DFT results

Task: estimate the r2SCAN+rVV10 result for Cl3Tl in P63/m, #176.
Answer: calculated least direct gap 2.14 eV

Q: What does HSE give for NaCl-type CsF?
A: The calculated least direct gap is 7.54 eV.